Simulation summary

10H-ZnS (P63mc), -0.5% uniaxial strain along [11-20]
functional: r2SCAN
mean electron effective mass: 0.20 electron masses
experimental value: unstrained ZnS (hexagonal (C6v)): electron mass 0.28 m_e (single crystal)

CuGaSiO4 (Cc, monoclinic)
functional: r2SCAN
calculated band gap: 0.94 eV